First-principles data

formula	space group	system	measured	functional	remark	enthalpy of formation [eV per atom]
GaIn4P3As2	R3m	-	-	PBEsol	-	-0.20
InGa2SbN4	P-42m	-	-	LDA	-	-0.10
InScN2 (indium scandium nitride)	Cm	-	-	PET-OMat-S (machine-learned potential)	-	-0.84
Sr2HfSnO6 (strontium hafnium tin oxide)	C2/m	-	-	PBE	-	-2.82
K3P (potassium phosphide)	P63/mmc	-	-	PBEsol	doubtful: it includes the strain energy of another functional's geometry	-0.23
GaAl3O6	R3	-	-	LDA	doubtful: it includes the strain energy of another functional's geometry	-3.09
MoSeTe	P-6m2	-	-	PBE+D3(BJ)	-	-0.45
Mn-Co-Pt-Pd compound MnCoPtPd	Pmmm	-	-	LDA	-	-0.02
Y2GeSiO7	Cm	-	-	PBE	-	-2.90
In4TeSe2S	Cm	-	-	r²SCAN+rVV10	doubtful: it includes the strain energy of another functional's geometry	-0.51
Bi2Ga2Al2Se9 (bismuth gallium aluminum selenide)	Pbam	-	-	PBE	doubtful: it includes the strain energy of another functional's geometry	-0.46
MnZnSeTe	R-3m	moments aligned ferromagnetically	-	LDA	-	-0.09
Ga3AlN4 (gallium aluminum nitride)	Cm	29% unlike-species pairs, Cm ordering	-	revPBE	doubtful: it includes the strain energy of another functional's geometry	-0.72
Li2CrTe2	P-4m2	-	-	WC	doubtful: it includes the strain energy of another functional's geometry	-0.46
GaAl2N3	Cm	Cm order with 50% unlike pairs	-	PBEsol	-	-1.22
SnGeSe2	P4/mmm	-	-	LDA	-	-0.30
Ti2CoNiSi2	Amm2	-	-	PBEsol	-	-0.87
Hf4CrN5	I4/m	-	-	LDA	doubtful: it includes the strain energy of another functional's geometry	-1.80
Al4As3Sb	Cm	-	-	SevenNet-l3i5+D3(BJ) (machine-learned potential)	-	-0.31
AlGaAsSb	P3m1	-	-	PBE	-	-0.25
Ba2BiTaO6 (barium bismuth tantalum oxide)	R-3	-	-	PBE	-	-2.51
Ni6Pd2GeSi3	Pm	-	-	vdW-DF-C09	doubtful: it includes the strain energy of another functional's geometry	-0.49
TiMoAgCu2	I4mm	-	-	LAK	-	0.25
fluorite TiO2	Fm-3m	-	TiO2 (phase not stated): formation enthalpy = -218 kcal/mol (291 K, crystalline)	optB88-vdW	doubtful: it includes the strain energy of another functional's geometry	-3.09
NbMoN2 (niobium molybdenum nitride)	R-3m	-	-	PBE	-	-0.48
Ti-Co-Ni-Al compound TiCoNi2Al2	Amm2	-	-	r²SCAN	doubtful: it includes the strain energy of another functional's geometry	-0.54
Ga5AlN6 (gallium aluminum nitride)	R3	-	-	PBEsol	-	-0.77
hexagonal ZnSe	-	-	ZnSe (F-43m): formation enthalpy = -163 kJ/mol (298 K)	LDA	-	-0.67
Pd2Ir2GeSi3	Pm	-	-	LDA	doubtful: it includes the strain energy of another functional's geometry	-0.64
Zn2HfPbO6 (zinc hafnium lead oxide)	R3	-	-	PBEsol	-	-1.87
anti-NiAs-type NbN	-	relaxed from the NiAs structure type	NbN (phase not stated): formation enthalpy = -56.2 kcal/mol (298 K)	PBEsol	-	-1.41
BiTe3 (bismuth telluride)	R3m	-	-	r²SCAN	doubtful: it includes the strain energy of another functional's geometry	0.08